{"formula": "monoclinic scandium telluride Sc2Te3(010) surface", "sg": "P21/m", "case": "thickness t = 4.1 Å", "xc": "HSE12s", "electron affinity [eV]": 4.04}
{"formula": "orthorhombic GdF3(100) surface", "case": "thickness t = 9.8 Å", "xc": "r2SCAN", "electron affinity [eV]": 2.26}
{"formula": "YMoN3", "sg": "Ama2", "case": "(010) surface, 14.4 Å film", "xc": "r2SCAN+SOC", "electron affinity [eV]": 3.38}
{"formula": "trigonal sodium lithium cobalt hydride Na2LiCoH6(11-20) surface", "sg": "P-3m1", "case": "thickness t = 10.0 Å", "xc": "r2SCAN", "electron affinity [eV]": 2.59}
{"formula": "LaSbP2", "sg": "Cm", "case": "(010) surface, 11.9 Å film", "xc": "PBEsol", "electron affinity [eV]": 4.23}
{"formula": "CuB2C8N8", "case": "neutral C vacancy (site 1 of 3) in a sheet, 19-atom cell", "xc": "r2SCAN", "remark": "doubtful", "electron affinity [eV]": 6.31}
{"formula": "orthorhombic barium magnesium sulfide BaMgS2(001) surface", "sg": "Pnma", "case": "thickness t = 20.7 Å", "xc": "rev-vdW-DF2", "electron affinity [eV]": 3.73}
{"formula": "Tl5BiTe4", "case": "(110) film, about 9 Å thick (on the ordered crystal's own axes), with Rb for the outermost Tl", "xc": "HSE06", "electron affinity [eV]": 2.62}